Computed values

We ran DFT-LDA on TaMoSe$_{4}$ [P$\bar{6}$m2] (biaxially strained by +2% in the (0001) plane) and found that its density of electronic states g(E) within roughly 0.2 eV on either side of the Fermi level is 0.434 states/eV per atom.
We ran SCAN on ordered Zr$_{0.4}$Ti$_{0.6}$N [C2/m] (under 1.5 GPa pressure) and found that its density of electronic states g(E) within roughly 0.2 eV on either side of the Fermi level is 0.399 states/eV per atom.
We ran GFN1-xTB (tight binding) on GeSi6C [Pm] (+2.4% uniaxial strain along [010], other dimensions held) and found that its density of electronic states g(E) within roughly 0.2 eV on either side of the Fermi level is 0.047 states/eV per atom, its energy relative to the unstrained structure is 5.128 meV per atom and its stress along the uniaxial loading direction (positive for tension) is 3.618 GPa.
When IrCoNi$_{2}$Si$_{4}$ [Pm] (biaxially strained by +1.5% in the (001) plane) is calculated with GGA-PBE, the density of electronic states g(E) within roughly 0.2 eV on either side of the Fermi level is 0.384 states/eV per atom, the energy relative to the unstrained structure is 5.537 meV per atom and the average of the two in-plane principal stresses (tension taken as positive) is 4.401 GPa.
When InTaSe$_{4}$ [P$\bar{6}$m2] (under 1 GPa pressure) is calculated with optB88-vdW, the density of electronic states g(E) within roughly 0.2 eV on either side of the Fermi level is 0.819 states/eV per atom.
We ran GGA-PBEsol on Ni$_{2}$AlSb [P4mm] (ε$_{biax}$ = +3% in the (100) plane, all other strains zero) and found that its density of electronic states g(E) within roughly 0.2 eV on either side of the Fermi level is 0.443 states/eV per atom and its average Fermi velocity is 4.637 10⁵ m/s.
We ran GGA-PBE on high-temperature hexagonal cesium copper trichloride (remark: doubtful) and found that its density of electronic states g(E) within roughly 0.2 eV on either side of the Fermi level is 0.817 states/eV per atom and its maximum atom-resolved spin moment is 0.531 μB. In the lab, CsCuCl3 (hexagonal, P6122) shows an ordered moment of 0.58 μB (for Cu, 4.2 K).
We ran DFT-LDA on Ta2Nb2C3Si [R3m] (-1.5% uniaxial strain along [0001]) and found that its density of electronic states g(E) within roughly 0.2 eV on either side of the Fermi level is 0.541 states/eV per atom, its energy relative to the unstrained structure is 2.388 meV per atom and its stress along the uniaxial loading direction (positive for tension) is -4.120 GPa.
When Ni$_{5}$Al$_{3}$ [Cmmm] (biaxially strained by -3% in the (001) plane) is calculated with r2SCAN+rVV10 (remark: doubtful: the k-mesh, or the interpolation on it, may be too coarse), the density of electronic states g(E) within roughly 0.2 eV on either side of the Fermi level is 0.471 states/eV per atom.
When In3Pb [Cmmm] is calculated with WC, the density of electronic states g(E) within roughly 0.2 eV on either side of the Fermi level is 0.423 states/eV per atom, the average Fermi velocity is 11.17 10⁵ m/s, the Voigt–Reuss–Hill shear modulus is 3.93 GPa, the VRH-averaged elastic modulus E is 11.42 GPa, the VRH Poisson's ratio is 0.455 and the aggregate compressional wave velocity V$_{P}$ is 2.371 km s⁻¹.
When Fe$_{2}$AuGa [P4/mmm] is calculated with vdW-DF-cx, the density of electronic states g(E) within roughly 0.2 eV on either side of the Fermi level is 0.751 states/eV per atom, the average Fermi velocity is 2.835 10⁵ m/s, the degree of spin polarisation around E$_{F}$ is -53.12 % and the maximum atom-resolved spin moment is 2.398 μB.
We ran GFN1-xTB (tight binding) on Ge$_{2}$SiC [P$\bar{4}$m2] (biaxially strained by +2% in the (100) plane) and found that its density of electronic states g(E) within roughly 0.2 eV on either side of the Fermi level is 0.123 states/eV per atom, its energy relative to the unstrained structure is 7.656 meV per atom and its average of the two in-plane principal stresses (tension taken as positive) is 3.341 GPa.
When TiW$_{2}$ [I4/mmm] is calculated with GGA-PBEsol, the density of electronic states g(E) within roughly 0.2 eV on either side of the Fermi level is 0.940 states/eV per atom, the average Fermi velocity is 4.453 10⁵ m/s, the direction-averaged Drude plasma frequency is 6.410 eV, the bare in-plane plasma frequency ω$_{p}$,ab is 7.128 eV, the bare c-axis plasma frequency ω$_{p}$,c is 4.654 eV and the orientation-averaged ρλ product is 6.608 10⁻¹⁶ Ω m².
When In$_{2}$Ga$_{2}$N$_{3}$As [P3m1] (under 1 GPa pressure) is calculated with optB88-vdW (remark: doubtful: the k-mesh, or the interpolation on it, may be too coarse), the density of electronic states g(E) within roughly 0.2 eV on either side of the Fermi level is 0.192 states/eV per atom.
We ran GGA-PBE on Co$_{4}$Pd [Cmcm] (uniaxial strain ε = +1.5% along [100]) and found that its density of electronic states g(E) within roughly 0.2 eV on either side of the Fermi level is 0.891 states/eV per atom, its degree of spin polarisation around E$_{F}$ is -65.20 %, its maximum atom-resolved spin moment is 1.893 μB, its energy relative to the unstrained structure is 1.449 meV per atom and its stress along the uniaxial loading direction (positive for tension) is 2.373 GPa.
When an ultrathin sheet of TaSnSe$_{4}$ (uniaxially strained by +1.5% along a shortest lattice vector) is calculated with GGA-PBEsol, the density of electronic states g(E) within roughly 0.2 eV on either side of the Fermi level is 0.437 states/eV per atom, the energy relative to the unstrained structure is 1.649 meV per atom and the uniaxial membrane stress (negative in compression) is 0.765 N/m.